At the rVV10 level, a Ti$_{Nb}$ center in 1T-NbTe$_2$ (P$\bar{3}$m1, no. 164) (1-in-9 replacement) shows a substitution energy of -0.95 eV. According to HSE06, the RaAs$_2$O$_6$ (11$\bar{2}$0) surface (P$\bar{3}$1m, no. 162) (9.9 Å slab) has a calculated band gap of 4.85 eV.